First-principles data

Crystal; Symmetry; Theory; Compression modulus [GPa]
HfTa3Si2; Fmm2; r²SCAN; 206
Hf9W4As; P63/mmc; r²SCAN; 151
LaAu3In4; P4/mmm; GGA-PBEsol; 87
Al2(C8H22N2)(PO4)2F2; P-1; r2SCAN+D4; 18
ZrSnO3; R-3; r2SCAN+U+rVV10; 40
HgCdSeS; I212121; r²SCAN; 55
V3Mo2Ru; Cmmm; r²SCAN; 251
PrPd4Ag; F-43m; r²SCAN; 131
AcGaN; R-3m; r²SCAN; 87
Zr5Sb3S; P63/mcm; r²SCAN; 123
calcium gallogermanate; C2; r²SCAN; 117
Li3V4O12; P1; r²SCAN; 72